Simulation summary

compound; symmetry; system; theory; remark; change in total cell magnetisation on addition of one hydrogen atom [μB]
TbSbTe; P4/nmm, #129; interstitial hydrogen atom (H_i); r2SCAN+rVV10; 4f moments left out; 0.00